Simulation summary

HSE06 ΔSCF on r²SCAN+rVV10 geometries gives a surface Hf atom (bonded to 5 O, and to O of the adsorbate; 1.2 Å below the adsorbate-free surface's top heavy atom) beside reacted O3 (split into HO2 (with H from the slab, on Hf) and H2NO (with NH2 from the slab, with no bond to the surface)) on aminated monoclinic HfO2(001), with 3.8 bridging NH2 and 3.8 bridging OH per nm² (coverage 0.95 per nm²) (remark: its lab check passed, but had no case like this; the surface is metastable, as it has a lower form; its calibration, in a metal, may not carry over; other products may be lower; less sure for a transition metal in a compound) a Hf 4f7/2 binding energy (referenced to the vacuum level of the adsorbate-free surface, calibrated to one measured line) of 20.65 eV.